α-B2O3; r2SCAN+rVV10; formation energy per atom: -2.61 eV atom⁻¹; vs observed: formation enthalpy = -2.6398 eV/atom (hexagonal, 298 K)
HgTiPt6 (space group P4/mmm); HSE06 (remark: doubtful: it includes the strain energy of another functional's geometry); formation energy per atom: -0.60 eV atom⁻¹
ordered SnSe0.25S1.25Te0.5 (space group P1, No. 1); PET-OMAD-S (machine-learned potential) (remark: doubtful: it includes the strain energy of another functional's geometry); formation energy per atom: -0.30 eV atom⁻¹
Ta3W2 (space group I4/mmm, No. 139); r²SCAN; formation energy per atom: -0.08 eV atom⁻¹
ordered In2.5Al0.5P2Bi (space group P3m1, No. 156); MS0 (remark: doubtful: it includes the strain energy of another functional's geometry); formation energy per atom: -0.15 eV atom⁻¹
ZnPbTe2 (space group P4/mmm, No. 123); SG4; formation energy per atom: -0.13 eV atom⁻¹
Ti2NbPt (space group Ama2, No. 40); HSE06; formation energy per atom: -0.69 eV atom⁻¹
Nb2ZrGeO8 (space group I-42m, No. 121); MACE-MPA-0 (machine-learned potential); formation energy per atom: -2.61 eV atom⁻¹
LiSb3O4Cl2 (space group Amm2); SevenNet-l3i5+D3(BJ) (machine-learned potential); formation energy per atom: -1.48 eV atom⁻¹
Mg2SiS4 (space group P-3m1, No. 164); r²SCAN; formation energy per atom: -1.30 eV atom⁻¹
HfPtMn (space group I4mm); r²SCAN; formation energy per atom: -0.70 eV atom⁻¹
InGa4As3Bi2 (space group R3m); TM (remark: doubtful: it includes the strain energy of another functional's geometry); formation energy per atom: -0.05 eV atom⁻¹